Formula & Symmetry & System & Functional & Remark & Result \\
\hline
CrMn$_{2}$Pt & P4/mmm & - & DFT (PBEsol) & doubtful & a-axis lattice constant 3.693 Å; cell length c 3.608 Å; density ρ 12.04 g cm⁻³; ⟨d$_{NN}$⟩ 2.582 Å \\
Cs$_{2}$SnCl$_{5}$I & I4mm & - & hybrid DFT (HSE06) & without LO-TO splitting & highest Γ-point phonon frequency 299 cm-1 \\
ZrNbSn & I4/mmm & +1% biaxial strain in the (110) plane & DFT (r2SCAN) & - & average volume per atom 21.6 Å^3/atom \\
PbRuTeO$_{6}$ & P312 & - & SevenNet-0 (machine-learned potential) & - & average volume per atom 14.7 Å^3/atom \\
rock-salt BaO & Fm-3m & - & DFT (PBEsol) & - & average volume per atom 20.9 Å^3/atom \\
Ag4O3 & I41/amd & - & hybrid DFT (HSE06) & - & theoretical electronic band gap 0.00 eV \\
ZnGaAlS$_{3}$O & P1 & - & HISS & - & bulk modulus K 67 GPa \\
InGa2Al2N5 & R3m & - & DFT (r2SCAN) & - & theoretical electronic band gap 1.39 eV \\